Simulation summary

Crystal	Case	Theory	Bond length from Ru to the ligand's S [Å]	Shortest bond length from Ru to water [Å]	Longest bond length from Ru to water [Å]
[Ru(CH₄N₂S)(H₂O)₅]3+ in water	octahedral, doublet, ligand bound by 1 S; ligand, in any protonation state: thiourea	B3LYP-D4/C-PCM with no outer waters	2.271	2.068	2.128